Q: What does r2SCAN+rVV10 give for the reaction BH3(g) → BH2* + H* (dissociative adsorption; BH2 goes to the Ge atom and H to the Si atom) at the two atoms of one dimer (bare Si and bare Ge) on clean Si0.5Ge0.5(001)-2×1, strained to the lattice of Si (−2.0%) (2.36 nm² cell) (remark: one random arrangement of the alloy; other bonds change too)?
A: The difference in zero-point energy between the product and the separated reactants (product minus reactants) is 0.07 eV.